DFT results

* NiInNbSe<sub>3</sub> [P2<sub>1</sub>/m, no. 11]: r2SCAN electron occupation of the 3d subshell per nickel atom 8.8, Ni 3d-band center vs. E<sub>F</sub> (occupied states) -2.14 eV, electron occupation of the 5s subshell per indium atom 1.8, In 5s-band center vs. E<sub>F</sub> (occupied states) -4.02 eV, electron occupation of the 5p subshell per indium atom 1.1, electron occupation of the 4d subshell per niobium atom 4.1
* La<sub>6</sub>Ir<sub>3</sub>Au<sub>2</sub> [C2/m, no. 12]: r2SCAN elastic constant C<sub>44</sub> 23.6 GPa, elastic constant C<sub>55</sub> 24.7 GPa, elastic constant C<sub>66</sub> 24.2 GPa, elastic constant C<sub>15</sub> -6.9 GPa, elastic constant C<sub>25</sub> 7.7 GPa, elastic constant C<sub>35</sub> -0.6 GPa
* MnMoO<sub>4</sub> [I-4, no. 82]: r2SCAN+U+rVV10 m<sub>h</sub>* (ab plane) 5.4 mₑ, m<sub>h</sub>* along c 2.7 mₑ
* TaGa<sub>2</sub> [Cmcm, no. 63]: r2SCAN average interband contribution to Im(ε) in the 800–2500 nm range 22
* Ca<sub>3</sub>Pt<sub>3</sub>CuAs<sub>4</sub> [Pmmm, no. 47]: r2SCAN V/N 20 Å3/atom
* C<sub>10</sub>H<sub>7</sub>N<sub>3</sub>O<sub>5</sub>Zn [Cc, no. 9]: r2SCAN+rVV10 heat of formation -0.4 eV atom⁻¹
* SrYCu10 [Pmmm]: r2SCAN ρλ figure of merit along the worst transport axis 19.1 ×10⁻¹⁶ Ω m²
* LaRu<sub>2</sub>As<sub>2</sub> [P4/nmm, no. 129]: r2SCAN B<sub>0</sub> 153 GPa
* Au2Sb [Cmcm]: r2SCAN Drude plasma frequency 6.70 eV, rms Fermi velocity ⟨v_F²⟩^(1/2) 9.54 ×10⁵ m/s, figure of merit ρ<sub>0λ</sub> 10.9 ×10⁻¹⁶ Ω m², smallest intraband plasma frequency 6.16 eV, maximum Drude plasma frequency 7.06 eV, ρλ product along the best axis 9.60 ×10⁻¹⁶ Ω m²
* RbLiThO<sub>3</sub> [Cmcm, no. 63]: r2SCAN+SOC valence-band spin splitting Δ<sub>v</sub> 0.00 meV, VB spin-splitting coefficient α 0.00 eV Å, spin splitting of the conduction band 0.00 meV, spin-splitting parameter α of the conduction band 0.00 eV Å
* AgZn<sub>6</sub>Al [P4/mmm, no. 123]: r2SCAN B<sub>0</sub> 92 GPa
* Pd<sub>2</sub>Pt<sub>5</sub>B<sub>2</sub> [P-1, no. 2]: r2SCAN heat of formation -0.2 eV atom⁻¹
* Ba<sub>2</sub>LaGeS<sub>5</sub> [Cmc2<sub>1</sub>, no. 36]: r2SCAN+rVV10 elastic constant C<sub>44</sub> 18.1 GPa, elastic constant C<sub>55</sub> 30.3 GPa, elastic constant C<sub>66</sub> 25.6 GPa
* Au<sub>2</sub>Sn [I4/mmm, no. 139]: HSE06 theoretical electronic band gap 0.0 eV
* LiNiH<sub>3</sub> [Pm-3m, no. 221]: r2SCAN CIE 1976 lightness 90, a* (CIELAB colour) -3, b* (CIELAB color) 0.00, metric chroma C*<sub>ab</sub> 3
* RbCu<sub>2</sub>BrCl<sub>2</sub> [P2<sub>1</sub>/m, no. 11]: r2SCAN+rVV10 abs(C<sub>Q</sub>) for Cu 16.1 MHz, highest Cu NQR frequency 8.98 MHz, main component V<sub>zz</sub> of the EFG tensor at Br 17.4 ×10²¹ V/m², EFG asymmetry parameter η at the Br site 0.37, abs(C<sub>Q</sub>) for Br 130 MHz, highest Br NQR frequency 66.5 MHz